{"formula": "MnSbF₈", "sg": "C2", "case": "double counting: following, kelvin: 600", "xc": "PBEsol+DMFT at 600 K, paramagnetic", "paramagnet's gap by DMFT [eV]": 3.5, "paramagnet's largest lasting local moment along one axis by DMFT [μB]": 3.9, "largest instantaneous local moment along one axis by DMFT [μB]": 3.98}